Simulation summary

Task: estimate the r2SCAN result for Ge replacing Sb (Ge_Sb) in Pt₆CuSb in Fm3̄m, #225 (1 in 4).
Answer: density of states within about 0.4 eV of the Fermi level 0.697 states/eV per atom

Q: What does PBEsol give for Ta6CuPd3 in Amm2 (remark: doubtful: it relaxed to a cell whose proportions differ from the given one's by over 8%)?
A: The density of states within about 0.4 eV of the Fermi level is 0.703 states/eV per atom and the energy of mixing from Ta3Pd2 and Ta3Cu2 in the I4/mmm structure is -12.62 meV/atom.

Task: estimate the HSE06 result for La₂AuGe in P2₁/m, #11.
Answer: density of states within about 0.4 eV of the Fermi level 0.775 states/eV per atom

Task: estimate the HSE06 result for a neutral Pt interstitial in Pt7PdGe2Si6 in Pm (32-atom cell).
Answer: density of states within about 0.4 eV of the Fermi level 0.199 states/eV per atom

Task: estimate the r2SCAN+SOC result for a neutral As-on-Ga antisite defect (As_Ga) (next to 1 As and 3 Sb) in In₃Ga₃AsSb₅ in Cm, #8 (36-atom cell).
Answer: density of states within about 0.4 eV of the Fermi level 0.097 states/eV per atom

Q: What does PBEsol give for a neutral vacancy on the Mo sublattice (V_Mo) in Ti₃MoSi₄ in Cmc2₁, #36 (32-atom cell)?
A: The density of states within about 0.4 eV of the Fermi level is 0.494 states/eV per atom.

Task: estimate the r2SCAN+rVV10 result for NbSe3 in P21/m.
Answer: density of states within about 0.4 eV of the Fermi level 0.308 states/eV per atom

Q: What does PBEsol give for Hf₂Zr₃N₅ in I4/mmm, #139?
A: The density of states within about 0.4 eV of the Fermi level is 0.312 states/eV per atom.

Task: estimate the HSE06 result for Zn replacing Al (Zn_Al) (next to 4 Al, 2 Ir and 6 Pt) in IrPt₂Al₃ in Fmmm, #69 (1 in 12).
Answer: density of states within about 0.4 eV of the Fermi level 0.175 states/eV per atom

Task: estimate the HSE06 result for Cr replacing Ge (Cr_Ge) in Y₅Ge₃ in P6₃/mcm, #193 (1 in 12).
Answer: density of states within about 0.4 eV of the Fermi level 0.453 states/eV per atom, spin polarisation near the Fermi level -5.48 % and largest spin moment on one atom 4.299 μB

Q: What does r2SCAN+SOC give for TaW₃Mo₄ in Pmmm, #47?
A: The density of states within about 0.4 eV of the Fermi level is 0.430 states/eV per atom.

Q: What does PBEsol give for the neutral vanadium self-interstitial in Ba₃Hf₂VO₉ in P3̄m1, #164 (30-atom cell) (remark: doubtful)?
A: The density of states within about 0.4 eV of the Fermi level is 0.241 states/eV per atom.